We ran ωB97X-D3(BJ) on the GaF3 + GeH4 → GaHF2 + GeH3F TS (ligand exchange, gas phase) (along the singlet reaction coordinate) and found that its Ga-F distance (breaking bond) is 1.88 Å, its Ga-F Mayer bond order (breaking bond) is 0.58, its Ge-H distance (breaking bond) is 1.89 Å, its Ge-H Mayer bond order (breaking bond) is 0.39, its Ga-H distance (forming bond) is 1.65 Å and its Ga-H Mayer bond order (forming bond) is 0.55.